Al2 Ca1 Ga4 (I4/mmm); BEEF-vdW; cell volume per atom 19.6 Å³ per atom
magnesium telluride (P42/mnm); HSE06 hybrid DFT; calculated energy gap 3.26 eV; vs experiment: MgTe (phase not stated): band gap = 3.5 eV (approximate value)